1. LaPdBi2 in P4/nmm: r2SCAN+rVV10 absorptive part of the interband relative permittivity at 0.5 eV 101, absorptive part of the interband relative permittivity at 0.75 eV 53, absorptive part of the interband relative permittivity at 1 eV 24, absorptive part of the interband relative permittivity at 1.25 eV 13, absorptive part of the interband relative permittivity at 1.5 eV 10, absorptive part of the interband relative permittivity at 2 eV 13
2. Sc₂NiAl₄Si₂ in I4/mmm: r2SCAN meta-GGA absorptive part of the interband relative permittivity at 3 eV 18, absorptive part of the interband relative permittivity at 5 eV 11
3. Zr4PN2 in Cmcm: r2SCAN meta-GGA absorptive part of the interband relative permittivity at 3 eV 11, absorptive part of the interband relative permittivity at 5 eV 8.6
4. BaCuAl₂ in Cmcm: r2SCAN meta-GGA absorptive part of the interband relative permittivity at 3 eV 14, absorptive part of the interband relative permittivity at 5 eV 5.5